Simulation summary

formula  space group  method  total magnetic moment per atom [μ_B/atom]
ScSI  Pmmn  r2SCAN+D3  0.00